Calculated properties

Ag2AuZn (P4/mmm) by r²SCAN -> mean Bader charge (Ag) 0.03 e, mean Bader charge (Au) -0.53 e, mean Bader charge (Zn) 0.48 e
GeI3Cl (Pmn21) by r2SCAN+rVV10 -> mean Bader charge (Ge) 1.19 e, mean Bader charge (I) -0.22 e, mean Bader charge (Cl) -0.52 e
Na5InO4 (Pbca) by r²SCAN -> mean Bader charge (Na) 0.85 e, mean Bader charge (In) 1.65 e, mean Bader charge (O) -1.47 e
Zr4AlGe7 (I-4m2) by r²SCAN -> mean Bader charge (Zr) 1.40 e, mean Bader charge (Al) 0.72 e, mean Bader charge (Ge) -0.90 e
La3In4 (Cmcm) by r²SCAN -> mean Bader charge (La) 1.31 e, mean Bader charge (In) -0.98 e
C7H9Cl3GaN (P-1) by r2SCAN+rVV10 -> mean Bader charge (N) -1.41 e, mean Bader charge (H) 0.07 e, mean Bader charge (Ga) 1.68 e, mean Bader charge (C) 0.14 e, mean Bader charge (Cl) -0.62 e
NaOsO4 (I41/a) by r²SCAN -> mean Bader charge (Na) 0.91 e, mean Bader charge (Os) 2.63 e, mean Bader charge (O) -0.89 e
Mg2Pd8In (C2/m) by r²SCAN -> mean Bader charge (Mg) 1.59 e, mean Bader charge (Pd) -0.50 e, mean Bader charge (In) 0.83 e